Computed values

Within r²SCAN, Ga2Mg3Ba (C2/m) is found to have a unscreened plasma energy of free electrons of 3.42 eV, a least unscreened plasma energy over polarisations of 2.41 eV, a lowest plasmon of 10.95 eV, a plasmonic quality −ε1/ε2 at 633 nm of 0.09, a sunlight absorbed by an opaque piece of 40 % and a daylight through a 10 nm film of 22 %.
Within r²SCAN, IrSr2Si (Amm2) is found to have a unscreened plasma energy of free electrons of 3.57 eV, a least unscreened plasma energy over polarisations of 1.68 eV, a lowest plasmon of 7.08 eV, a plasmonic quality −ε1/ε2 at 633 nm of 0.13, a sunlight absorbed by an opaque piece of 50 % and a daylight through a 10 nm film of 40 %.
Within r²SCAN, NiHf2GeSi (C2/m) is found to have a unscreened plasma energy of free electrons of 2.95 eV, a least unscreened plasma energy over polarisations of 2.77 eV, a lowest plasmon of 18.97 eV, a sunlight absorbed by an opaque piece of 49 %, a daylight through a 10 nm film of 23 % and a width of hyperbolic range of 0.00 eV.
Within r²SCAN, Rh4Fe3Mg (Pmmm) is found to have a unscreened plasma energy of free electrons of 4.52 eV, a least unscreened plasma energy over polarisations of 4.29 eV, a sunlight absorbed by an opaque piece of 42 %, a daylight through a 10 nm film of 14 %, a width of hyperbolic range of 0.00 eV and a mean interband ε2 from 800 to 2500 nm of 21.
PdNa2Br5 (Cmcm) was studied in r2SCAN+rVV10, where its unscreened plasma energy of free electrons equals 2.22 eV, its least unscreened plasma energy over polarisations equals 0.13 eV, its lowest plasmon equals 2.28 eV, its interband onset equals 1.01 eV, its width of clear window above plasmon equals 0.14 eV and its sunlight absorbed by an opaque piece equals 67 %.
ZrNiRhZn (F-43m) was studied in r²SCAN, where its unscreened plasma energy of free electrons equals 4.99 eV, its lowest plasmon equals 8.76 eV, its sunlight absorbed by an opaque piece equals 44 %, its daylight through a 10 nm film equals 26 % and its mean interband ε2 from 800 to 2500 nm equals 26.
Within r²SCAN, Ru4LaB4 (P4_2/n) is found to have a unscreened plasma energy of free electrons of 2.26 eV, a least unscreened plasma energy over polarisations of 2.11 eV, a lowest plasmon of 17.17 eV, a sunlight absorbed by an opaque piece of 48 %, a daylight through a 10 nm film of 19 % and a width of hyperbolic range of 0.00 eV.
Within r²SCAN, Zn3Ag2 (C2/m) is found to have a unscreened plasma energy of free electrons of 8.23 eV, a least unscreened plasma energy over polarisations of 7.73 eV, a lowest plasmon of 9.50 eV, a plasmonic quality −ε1/ε2 at 633 nm of 0.84, a sunlight absorbed by an opaque piece of 22 % and a daylight through a 10 nm film of 23 %.
Ti2Ge3 (Cmce) was studied in r²SCAN, where its unscreened plasma energy of free electrons equals 2.47 eV, its least unscreened plasma energy over polarisations equals 1.63 eV, its lowest plasmon equals 18.08 eV, its sunlight absorbed by an opaque piece equals 42 %, its daylight through a 10 nm film equals 20 % and its width of hyperbolic range equals 0.00 eV.
Au6Mg5Ge (Cmmm) was studied in r²SCAN, where its unscreened plasma energy of free electrons equals 6.18 eV, its least unscreened plasma energy over polarisations equals 5.80 eV, its lowest plasmon equals 13.86 eV, its plasmonic quality −ε1/ε2 at 633 nm equals 1.2, its sunlight absorbed by an opaque piece equals 19 % and its daylight through a 10 nm film equals 19 %.
PdRuLiSi (F-43m) was studied in r²SCAN, where its unscreened plasma energy of free electrons equals 6.14 eV, its lowest plasmon equals 19.70 eV, its plasmonic quality −ε1/ε2 at 633 nm equals 0.20, its sunlight absorbed by an opaque piece equals 41 %, its daylight through a 10 nm film equals 29 % and its mean interband ε2 from 800 to 2500 nm equals 17.
Within r²SCAN, La3MgPd8 (R3m) is found to have a unscreened plasma energy of free electrons of 2.59 eV, a least unscreened plasma energy over polarisations of 2.23 eV, a lowest plasmon of 9.63 eV, a plasmonic quality −ε1/ε2 at 633 nm of 0.12, a sunlight absorbed by an opaque piece of 43 % and a daylight through a 10 nm film of 26 %.
NbAs (P6_3/mmc) was studied in r²SCAN, where its unscreened plasma energy of free electrons equals 3.07 eV, its lowest plasmon equals 20.84 eV, its plasmonic quality −ε1/ε2 at 633 nm equals 0.09, its sunlight absorbed by an opaque piece equals 42 %, its daylight through a 10 nm film equals 24 % and its width of hyperbolic range equals 0.00 eV.
Within r²SCAN, TlPd6Ti (P4/mmm) is found to have a unscreened plasma energy of free electrons of 3.36 eV, a least unscreened plasma energy over polarisations of 2.72 eV, a sunlight absorbed by an opaque piece of 37 %, a daylight through a 10 nm film of 11 %, a width of hyperbolic range of 0.00 eV and a mean interband ε2 from 800 to 2500 nm of 37.
Ni9FeV2 (P4/mmm) was studied in r²SCAN, where its unscreened plasma energy of free electrons equals 2.59 eV, its least unscreened plasma energy over polarisations equals 2.09 eV, its lowest plasmon equals 11.94 eV, its plasmonic quality −ε1/ε2 at 633 nm equals 0.15, its sunlight absorbed by an opaque piece equals 32 % and its daylight through a 10 nm film equals 10 %.
VPdCu (P4/nmm) was studied in r²SCAN, where its unscreened plasma energy of free electrons equals 4.67 eV, its least unscreened plasma energy over polarisations equals 3.93 eV, its lowest plasmon equals 10.52 eV, its plasmonic quality −ε1/ε2 at 633 nm equals 0.04, its sunlight absorbed by an opaque piece equals 35 % and its daylight through a 10 nm film equals 15 %.